When Sn3SiO8 (space group P2) is calculated with SevenNet-0+D3(BJ) (machine-learned potential), the average volume per atom is 11.0 Å3/atom.
We ran r2SCAN on a substitutional P impurity at the N site (P<sub>N</sub>) in δ′-Ti<sub>2</sub>N (1/10 substitution) (remark: doubtful: it includes the strain energy of another functional's geometry) and found that its substitution energy E<sub>sub</sub> is 3.69 eV.
When a (11-20)-oriented surface of Ta<sub>2</sub>C (space group R-3m) (7.7-Å-thick slab) is calculated with r²SCAN+SOC, the average DOS within approximately ±0.2 eV of the Fermi level is 0.747 states/eV per atom.
When a neutral Pb vacancy in SrCa3Pb12 (space group Im-3m) (32-atom cell) is calculated with PBE+D3(BJ) (remark: doubtful), the average DOS within approximately ±0.4 eV of the Fermi level is 0.535 states/eV per atom.
When a substitutional Ta impurity at the W site (Ta<sub>W</sub>) in TiWCS (space group P-6m2) (1/8 substitution) is calculated with PBE, the average DOS within approximately ±0.4 eV of the Fermi level is 0.430 states/eV per atom.
When a neutral N vacancy (V<sub>N</sub>) in TaW<sub>2</sub>N<sub>3</sub> (space group R32) (24-atom simulation cell) is calculated with PBEsol, the average DOS within approximately ±0.4 eV of the Fermi level is 0.360 states/eV per atom.
We ran r2SCAN on a substitutional vanadium impurity at the Si site in Li<sub>2</sub>Si<sub>2</sub>O<sub>5</sub> (space group P2) (1/8 substitution) (remark: doubtful: it includes the strain energy of another functional's geometry) and found that its substitution energy E<sub>sub</sub> is 1.92 eV.
We ran HSE06@PBE on a (100)-oriented surface of AlB<sub>2</sub>N<sub>3</sub> (space group I-4m2) (8.1-Å-thick slab) and found that its calculated band gap E<sub>g</sub> is 2.81 eV.
We ran PBE on ilmenite-type LiNbO<sub>3</sub> (space group R-3) (remark: doubtful) and found that its electron band mass is 2.50 m₀.
When a 2D sheet of Al<sub>3</sub>In<sub>3</sub>Se<sub>4</sub>S<sub>2</sub> is calculated with SCAN (remark: doubtful), the conduction band minimum below the vacuum level is 3.95 eV.
We ran r2SCAN on HfZr<sub>5</sub>CN<sub>5</sub> (space group Cm) and found that its mean interatomic distance between hafnium and its 6 nearest neighbouring atoms is 2.275 Å and its mean interatomic distance between zirconium and its 6 nearest neighbouring atoms is 2.303 Å.
When a (110)-oriented surface of fcc Ca (space group Fm-3m) (11.7-Å-thick slab) is calculated with PBE+D3(BJ), the average DOS within approximately ±0.2 eV of the Fermi level is 1.465 states/eV per atom.